formula & space group & case & functional & remark & result \\
\hline
cubic AgMn4Se8 & F-43m & - & r²SCAN & - & enthalpy of formation -0.62 eV per atom \\
RbNa2Al4Ti6N13 & P3m1 & - & r2SCAN+rVV10 & - & bulk elastic modulus 175 GPa \\
Zr8Ga3Ge11BiTe & Amm2 & - & r²SCAN & - & mass density 7.30 g/cm³; formation energy with respect to competing phases 17 meV atom⁻¹; E_coh 4.87 eV per atom; electronic DOS g(EF) 0.29 per eV per atom \\
La15AgCu16O48 & R32 & - & r2SCAN+U & - & calculated VBM–CBM gap 0.00 eV \\
trigonal Y3Ag2In & P-3m1 & neutral indium-site vacancy, In-rich & r²SCAN & - & formation energy E_f 2.28 eV \\
orthorhombic Cs2MgCl4 & Pnma & - & r2SCAN+rVV10 & - & calculated VBM–CBM gap 5.77 eV \\
orthorhombic Ni3Cu6Ag2Au2Al6 & Cmmm & - & r²SCAN & - & shear elastic modulus 46 GPa; Young modulus 126 GPa \\
rhombohedral Sr3MgZnAs2Se2(11-20) & R3m & - & r2SCAN+rVV10 & - & surface formation energy 0.89 J m-2 \\
tetragonal Ba3TiO5 & P4/ncc & - & the study of doping limits (r2SCAN, against HSE06's band edges) & - & p-type doping limit relative to the valence band maximum 0.76 eV; EC − EF at the n-type doping limit -0.02 eV \\
tetragonal Fe10Al & I4/mmm & - & r²SCAN & - & maximum local moment m_max 2.83 μB; spontaneous magnetization 2.29 T; magnitude of the spin polarization at the Fermi level 50 %; ferromagnetic stabilization energy relative to the lowest competing magnetic order 8 meV per magnetic atom \\
trigonal AlSiCN & P3m1 & - & r²SCAN & - & bulk elastic modulus 217 GPa \\
rhombohedral CaPa2CO4 & R-3m & - & r²SCAN & - & bulk elastic modulus 153 GPa \\
trigonal LiCaZnSiC6 & P-3m1 & - & r²SCAN & - & average volume per atom 12.1 A^3/atom \\
rhombohedral Li2Ni31O32 & R-3m & carriers: holes & HSE & without spin-orbit coupling & smallest principal hole effective mass (HSE06) 1.20 mₑ; largest eigenvalue of the HSE06 hole effective mass tensor 1.69 mₑ; assured hole density-of-states effective mass (HSE06) 1.24 mₑ; valence band complexity factor Nv*K* from HSE06 0.8; assured Nv*K* for holes (HSE06) 0.8; smallest HSE06 direct gap between the top two valence bands near the band edge 0.03 eV \\
SrCa3Ti4O12 & Pm & - & r²SCAN & - & bulk elastic modulus 159 GPa \\
rhombohedral Ag2Mg2O3 & R-3m & - & r²SCAN & - & net magnetization 0.00 μ_B/atom \\
Sr(NO3)2 & Pa-3 & - & HSE & - & calculated VBM–CBM gap 5.88 eV \\
tetragonal ThScAl & P4mm & - & r²SCAN & - & shear elastic modulus 30 GPa; Young modulus 79 GPa \\
tetragonal ZrCuGe2 & P4/nmm & - & r²SCAN & - & mass density 7.56 g/cm³; formation energy with respect to competing phases -16 meV atom⁻¹; E_coh 4.84 eV per atom; electronic DOS g(EF) 0.40 per eV per atom \\
orthorhombic BaSrSi2N4 & Pbcm & - & r2SCAN+rVV10 & - & shear elastic modulus 25 GPa; Young modulus 71 GPa \\
rhombohedral CaScS2 & R-3m & - & r²SCAN & - & net magnetization 0.00 μ_B/atom \\
orthorhombic Zr2MnFeSi2 & Pmc2_1 & - & r²SCAN & the magnetic order is undecided & net magnetization 0.00 μ_B/atom \\
Mn2B & P-3m1 & - & r²SCAN & - & net magnetization 0.00 μ_B/atom \\
rock-salt BaTe & Fm-3m & neutral Te vacancy, Te-rich & r2SCAN+rVV10 & - & formation energy E_f 4.46 eV \\
monoclinic Os3As2S4 & P2_1/c & - & HSE & - & calculated direct gap Eg^dir 1.36 eV; calculated band gap in the presence of spin-orbit coupling 1.15 eV \\
rhombohedral SrLaO(OH)Se & R-3m & - & optB86b-vdW & - & average volume per atom 18.8 A^3/atom \\
triclinic Ga23SbB8N32 & P1 & - & HSE & - & enthalpy of formation -0.48 eV per atom \\
monoclinic Lu2MgSiO6 & P2_1/c & - & r²SCAN & - & net magnetization 0.00 μ_B/atom \\
cubic CO2 & Pa-3 & - & r²SCAN & - & ε_elec from r2SCAN 2.02 \\
orthorhombic HgGaS2Cl & Pmn2_1 & - & HSE & - & calculated direct gap Eg^dir 2.26 eV \\
Pd3Cu2Au4Sn & Cmmm & - & r2SCAN+rVV10 & - & shear elastic modulus 44 GPa; Young modulus 122 GPa \\
monoclinic CaUZr22O24N16 & Pm & - & r2SCANh & - & calculated VBM–CBM gap 3.08 eV \\